First-principles data

Calculations on lime (CaO) with DFT-r2SCAN yield a calculated least direct gap of 4.58 eV. Experiment gives it a smallest direct gap of 6.88 eV (NaCl structure, 2 K, at X). With DFT-r2SCAN, we obtain for Ag5CrGa5Mn4Te15 (space group Cm) (remark: the magnetic order is undecided) a net moment of 0.13 μB/atom. Calculations on Al6O12W (space group R-3) with DFT-r2SCAN yield a volume of 11.4 Å³/atom. With a photodiode's simulation (drift-diffusion, with HSE06's gap and AMSET on r2SCAN's bands), we obtain for MgGa2Te4 (space group I-4) (wavelength: 430, thickness: 400, diameter: 20, bias: 0.8, gap: HSE06, bands: semilocal) a photodiode bandwidth of 27.85 GHz, a quantum efficiency at 430 nm of 100 %, a bandwidth-efficiency product of 27.85 GHz and a saturation current density of 3598.5 A/cm². Calculations on Al3Ga2I9Se (space group P1) with Meep, on r2SCAN with the gap of HSE06 yield a wire-grid extinction ratio at 193 nm of 49.3 dB and a wire-grid transmittance at 193 nm of 27 %. Calculations on BeTe (space group P63mc) with Boltzmann equation in r2SCAN+rVV10 yield a share of the lattice thermal conductivity that is tunnelling between modes at 300 K by the Boltzmann equation in r2SCAN of 0.25 %, a ratio of the best direction's lattice thermal conductivity to the worst's at 300 K by the Boltzmann equation in r2SCAN of 1.60, a lattice thermal conductivity in r2SCAN with dispersion forces at 300 K in the worst direction of 38.8 W/(m K), a mean width of the phonons, as a share of their frequency, at 300 K by the Boltzmann equation in r2SCAN of 0.21 % and a mean lattice thermal conductivity at 300 K by the Boltzmann equation in r2SCAN of 54.43 W/(m K). Calculations on CoS4Zn3 (space group P-43m) with r2SCAN+rVV10 yield a bulk modulus of 80 GPa. Calculations on BeCu2Se4Si (space group I-42m) (temperature: 300) with Boltzmann equation in PET-MAD, on a structure that the potential relaxed and DFT didn't yield a mean lattice thermal conductivity at 300 K by the Boltzmann equation in a learned potential of 8.27 W/(m K), a lattice thermal conductivity in its best direction at 300 K by the Boltzmann equation in a learned potential of 8.87 W/(m K), a lattice thermal conductivity in its worst direction at 300 K by the Boltzmann equation in a learned potential of 7.06 W/(m K), a ratio of the best direction's lattice thermal conductivity to the worst's at 300 K by the Boltzmann equation in a learned potential of 1.26, a mean lattice thermal conductivity with one isotope of each element at 300 K by the Boltzmann equation in a learned potential of 8.41 W/(m K) and a mean width of the phonons, as a share of their frequency, at 300 K by the Boltzmann equation in a learned potential of 1.45 %. With r2SCAN+rVV10, we obtain for Br6CsLiZn2 (space group P1) a volume of 30.0 Å³/atom. Calculations on KLiNaP7 (space group P212121) with DFT-r2SCAN yield a density of 1.95 g/cm³ and a cohesive energy of 3.16 eV/atom. Calculations on Lu2O9W2 (space group Cmce) with r2SCANh, of the electrons alone, at long wavelengths yield a birefringence of 0.089 and a refractive index of 1.742. With DFT-r2SCAN, we obtain for La2Zn6Si3 (space group P-62m) a volume of 18.6 Å³/atom. With DFT-r2SCAN, we obtain for Mg7Y (space group P-6m2) a volume of 24.3 Å³/atom. With DFT-r2SCAN, we obtain for AuPd2Ra2 (space group Cmcm) a volume of 30.5 Å³/atom. Calculations on CdIn2GeN4 (space group Pmn21) (temperature: 300) with Boltzmann equation in PET-MAD, on a structure that the potential relaxed and DFT didn't yield a mean lattice thermal conductivity at 300 K by the Boltzmann equation in a learned potential of 28.87 W/(m K), a lattice thermal conductivity in its best direction at 300 K by the Boltzmann equation in a learned potential of 31.40 W/(m K), a lattice thermal conductivity in its worst direction at 300 K by the Boltzmann equation in a learned potential of 25.20 W/(m K), a ratio of the best direction's lattice thermal conductivity to the worst's at 300 K by the Boltzmann equation in a learned potential of 1.25, a mean lattice thermal conductivity with one isotope of each element at 300 K by the Boltzmann equation in a learned potential of 30.07 W/(m K) and a mean width of the phonons, as a share of their frequency, at 300 K by the Boltzmann equation in a learned potential of 0.55 %. Calculations on Ru3ScTi2 (space group P4/mmm) (spin-orbit: if heavy) with phonons alone in r2SCAN, at 300 K yield a phonon-limited resistivity at 300 K in r2SCAN, with any correction for spin-orbit coupling of 4.85 μΩ cm and a mean free path of electrons at 300 K in r2SCAN, with any correction for spin-orbit coupling of 30.0 nm. Calculations on BeCP2 (space group I-42d) with DFT-r2SCAN yield a bulk modulus of 139 GPa. With DFT-r2SCAN, we obtain for Cd3Ge3Nd2Zn3 (space group P-62m) a density of 7.66 g/cm³, an energy above competing phases of 22 meV/atom and a states at Fermi level of 0.12 per eV per atom. Calculations on Au2LuPd2 (space group Cmmm) with DFT-r2SCAN yield an energy of formation of -0.73 eV/atom. Calculations on the (100) surface of PbTi3O7 (space group P21/m) with DFT-r2SCAN yield an ionization energy of 5.88 eV. With DFT-HSE06, we obtain for Cs4GeTe4 (space group P-43n) a calculated band gap of 2.36 eV. Calculations on Pt2Rh3O6 (space group P-3m1) with r2SCAN+D4 (remark: the magnetic order is undecided) yield a net moment of 0.00 μB/atom. With Boltzmann transport at a constant relaxation time (r2SCAN's bands fitted to HSE06's, with spin-orbit coupling), we obtain for HfMoTe2SeS (space group P-3m1) (temperature: 300, bands: hse06, doping: 20) a Seebeck coefficient with 10²⁰ electrons per cm³ at 300 K from the bands alone of -153 μV/K, a conductivity mass with 10²⁰ electrons per cm³ at 300 K of 0.54 mₑ, a complexity factor with 10²⁰ electrons per cm³ at 300 K of 4.0, a peak power factor with electrons at 300 K for 10 fs of 12.4 μW/(cm K²), a peak power factor with electrons at 300 K for 10 fs along the best axis of 18.6 μW/(cm K²) and a ratio of the best axis's peak power factor with electrons at 300 K to the worst axis's at that doping of 1000. Calculations on NO32W12 (space group Amm2) (wavelength: 555, thickness: 200) with r2SCAN, from the optical spectrum yield a plasma energy of the free electrons of 3.16 eV.